| Crystal | Symmetry | Case | Method | Result |
|---|---|---|---|---|
| InSbNAs | R3m | - | WC | calculated energy gap 0.24 eV |
| AlInSb2 | P-4m2 | (001) biaxial strain, ε = -1.5% | GGA-PBE | energy difference ΔE with respect to the unstrained lattice 3.098 meV per atom; avg. in-plane stress (+ = tension) -1.051 GPa |
| WGa2B2 | Imm2 | -2.4% biaxial strain in the (100) plane | GGA-PBE | lattice parameter a 3.294 Å; unit cell dimension b 6.940 Å; unit cell dimension c 5.449 Å; calculated density 9.197 g/cm3; mean nearest-neighbour (NN) spacing 2.040 Å; smallest first-neighbour distance of boron 1.700 Å |
| C2CrLiO6 | R32 | - | GGA-PBEsol | net magnetization 0.30 μB/atom |